Calculated properties

compound & symmetry & theory & magnetic moment per atom [μB per atom] \\
\hline
rhombohedral Au$_{3}$P$_{2}$Rb$_{3}$ & R$\bar{3}$m & r²SCAN+rVV10 & 0.0 \\